* Bi2OS2 (space group P4/nmm): phonons at Γ and the response to a field (r2SCAN+rVV10) total (electronic + ionic) dielectric constant passed to AMSET 136.0, effective polar phonon energy 31 meV
* InAl(BO₃)₂ (space group No. 148): HSEsol calculated band gap 6.2 eV
* ZrFe₃ (space group No. 221), (110) facet: r²SCAN surface energy per unit area 1.6 J m-2
* Pd8Ge2Si (space group C2/m), (11-1) surface: r²SCAN workfunction 4.6 eV
* AlSi3C3N (space group Pm): SCAN formation energy from the elements -0.6 eV per atom
* perovskite GdMnO₃: Meep, on r2SCAN+U with the gap of HSE06 ER of the wire-grid polarizer (WGP) at 193 nm 27.9 dB, optical transmission through the wire-grid polarizer (WGP) at 193 nm 26 %
* perovskite LaPdO₃: r²SCAN ρ_ph(300 K) along the best-conducting direction (r2SCAN, SOC-corrected where applicable) 106.96 uOhm cm
* Hf₆CN₂ (space group No. 162): r²SCAN width of the energy window where the principal components of Re ε differ in sign 0.00 eV, CIE 1976 a,b chroma 7, color coordinate L* 71, a* -3, b* 6, lowest principal plasma energy 3.33 eV
* Ge(TeO3)2 (space group P21/c): Boltzmann equation in r2SCAN off-diagonal fraction κ_OD/κ_L at 300 K (BTE, r2SCAN) 2.77 %, max/min LTC anisotropy at 300 K (DFT-r2SCAN + BTE) 2.48, smallest principal value of the lattice thermal conductivity tensor at 300 K calculated with the r²SCAN functional 4.57 W/(m K), average phonon linewidth-to-frequency ratio at 300 K from the Boltzmann transport equation with r2SCAN 1.30 %, lattice thermal conductivity (κ_xx + κ_yy + κ_zz)/3 at 300 K (r2SCAN, BTE) 7.38 W/(m K)
* SrCu₉Zn₂ (space group No. 141): PBEsol formation energy from the elements 0.0 eV per atom
* kesterite Ag₂ZnSnTe₄: AMSET without the carriers' screening of phonons (r2SCAN's bands fitted to HSE06's, with spin-orbit coupling) thermoelectric power from AMSET for 10¹⁹ electrons/cm³ at 600 K -178 uV/K, polar optical phonon scattering rate of electrons in the pure crystal at 600 K 25.4 per ps, Fröhlich scattering fraction for electrons in the impurity-free crystal at 600 K 89 %
* calcite-type GaBO₃ (space group No. 167): r²SCAN formation energy from the elements -2.3 eV per atom